DFT results

Calculations on F-43m InSb(100) on P-4m2 HgCdTe2(001) [zincblende (100)] with r2SCAN+rVV10 yield a work of separation W_sep of 0.918 J m⁻², a shortest nearest-neighbour distance across the interface of 2.72 Å and a dipole potential step across the interface of -0.201 eV.